Calculated properties

According to r2SCAN, tetragonal LaZn₂Al₆ [P4/mmm] has an absorption of a small sphere in water (400 to 700 nm) of 7.0 μm²/μm³ and an absorption of a small sphere in water (700 to 1350 nm) of 2.4 μm²/μm³.